Task: estimate the r²SCAN result for Pb substituting for Sb (PbSb) in SnSb₃ in R3̄m, No. 166 (1 in 24).
Answer: substitution energy E_sub 0.30 eV

Q: What does r2SCAN+rVV10 give for Ru substituting for Co in a sheet of CoO2 (1 in 12)?
A: The substitution energy E_sub is -0.26 eV.

Task: estimate the HSE result for Fe substituting for Rh (FeRh) in Rh₆B₂Sn₃Bi₂ in P6̄2m, No. 189 (1 in 12) (remark: doubtful: it includes the strain energy of another functional's geometry).
Answer: substitution energy E_sub 2.78 eV

Q: What does HSE06+D3(BJ) give for Cl substituting for S (ClS) (site 2 of 3) in ordered WS₁.₅Se₀.₅ in P1, No. 1 (1 in 18)?
A: The substitution energy E_sub is 2.03 eV.

Task: estimate the GGA-PBEsol result for Cd substituting for Ge in Ge2N2O in Cm (1 in 12).
Answer: substitution energy E_sub 5.56 eV

Task: estimate the HSE result for Y substituting for Ba (10-fold site) in Ba3AlO5 in I4/mcm (1 in 24).
Answer: substitution energy E_sub -3.68 eV

Q: What does r2SCAN+D3(BJ)-ATM+SOC give for Hf substituting for Zr (HfZr) (15-fold site) in Zr₅Ge₃ in P6₃/mcm, No. 193 (1 in 20) (remark: doubtful: it includes the strain energy of another functional's geometry)?
A: The substitution energy E_sub is 0.26 eV.

Task: estimate the HSE result for As substituting for Te (AsTe) (5-fold site) in PtNa₂Te₂ in Cmc2₁, No. 36 (1 in 12) (remark: doubtful: it includes the strain energy of another functional's geometry).
Answer: substitution energy E_sub 1.24 eV

Q: What does LDA give for Bi substituting for Sn (BiSn) in SnPbO₃ in R3̄, No. 148 (1 in 8) (remark: doubtful: it includes the strain energy of another functional's geometry)?
A: The substitution energy E_sub is 3.29 eV.

Task: estimate the HSE result for C substituting for O (CO) (4-fold site) in güggenite (Cu₂MgO₃) (1 in 24).
Answer: substitution energy E_sub 6.13 eV

Q: What does r2SCAN+rVV10 give for Si substituting for O (SiO) in IrCa₄O₆ in R3̄c, No. 167 (1 in 24) (remark: doubtful: it includes the strain energy of another functional's geometry)?
A: The substitution energy E_sub is 5.21 eV.

Q: What does GGA-PBEsol give for Cr substituting for V in VZn7 in Fm-3m (1 in 4) (remark: doubtful)?
A: The substitution energy E_sub is 0.25 eV.

Task: estimate the SOGGA result for Bi substituting for Ti (BiTi) in C54-TiSi₂ (1 in 12) (remark: doubtful: it includes the strain energy of another functional's geometry).
Answer: substitution energy E_sub 5.98 eV

Task: estimate the HSE result for Hf substituting for Sc (HfSc) in NiRu₃Sc₂ in R3̄m, No. 166 (1 in 8).
Answer: substitution energy E_sub 0.18 eV

Q: What does PET-OMat-S+D3(BJ) (machine-learned potential) give for Mg substituting for Sb (MgSb) (next to 6 Se) in ScSbSe₂Te in P1, No. 1 (1 in 6)?
A: The substitution energy E_sub is -1.89 eV.

Task: estimate the MACE-MPA-0 (machine-learned potential) result for In substituting for Ge (InGe) (site 3 of 3) in AgPt₃Sr₂Ge₄ in C222, No. 21 (1 in 12).
Answer: substitution energy E_sub 0.13 eV